[r²SCAN with the gap of HSE06, with independent particles] barium tin oxide Ba3Sn2O7 in I4/mmm: highest principal refractive index n_max (633 nm) = 2.02
[r²SCAN with the gap of HSE06, with independent particles] lutetium tungsten oxide Lu2WO6 in P2/c: highest principal refractive index n_max (633 nm) = 2.24
[r²SCAN with the gap of HSE06, with independent particles] In2TiO5 in Pnma: highest principal refractive index n_max (633 nm) = 2.25
[r²SCAN with the gap of HSE06, with independent particles] magnesium tantalate in P42/mnm: highest principal refractive index n_max (633 nm) = 2.20
[r²SCAN with the gap of HSE06, with independent particles] KTaO3 in Pm-3m: highest principal refractive index n_max (633 nm) = 2.17